When a layer of atomic O on the Mo/Si-terminated tetragonal MoSi2(110) surface (5.6 O atoms/nm²) is calculated with BEEF-vdW on rescaled rev-vdW-DF2 geometries (remark: the same calculation in rev-vdW-DF2 missed its lab check on pure metals), the mean adsorption energy per O atom, O taken from gaseous H2O minus H2, negative if exothermic is -0.78 eV.